Simulation summary

r²SCAN gives Zr₄InC₂Bi (P-6m2, No. 187) a number of electrons in occupied 4d states per Zr atom of 2.9, an occupied Zr 4d band centre relative to EF of -2.69 eV, a number of electrons in occupied 5s states per In atom of 1.2, an occupied In 5s band centre relative to EF of -5.26 eV, a number of electrons in occupied 5p states per In atom of 2.2 and an occupied In 5p band centre relative to EF of -2.21 eV.